Calculated properties

We ran r2SCAN on the point defect Ga_Ti in cubic perovskite strontium titanium trioxide and found that its displacement of the Ga atom from the lattice site (charge +1) is 0.16 Å.